Computed values

Zr3Te [P4/mmm], S substituting for Te, 1 in 8 | r2SCAN meta-GGA | DOS within ~0.4 eV of E_F 0.826 states/eV per atom
CsRb4Br5 [I4/mmm], (110) surface, 3.5 Å film | HSE06 hybrid DFT | computed VBM–CBM gap 5.1 eV
N1 Ti1 Zr1 [C2/m], neutral N self-interstitial, 36-atom cell | r²SCAN+SOC | DOS within ~0.4 eV of E_F 0.563 states/eV per atom
Ga5 Mo1 Sc2(100) surface [I4mm], 15.3 Å film | r2SCAN meta-GGA | DOS within ~0.2 eV of E_F 0.451 states/eV per atom
anti-ThCr2Si2-type La2BiO2 | AM05 | DOS within ~0.4 eV of E_F 0.174 states/eV per atom
As2 K5 Rb1 [P3m1], neutral Cu interstitial, 24-atom cell, from the pure elements | PET-OMat-S+D3(BJ) (machine-learned potential) | formation enthalpy 1.4 eV
Hf3N [P6322] | SCAN | DOS within ~0.4 eV of E_F 0.491 states/eV per atom
Mo1 Pd3 Pt3 [P6_3/m] | vdW-DF3-opt2 | atomic volume 15 A^3/atom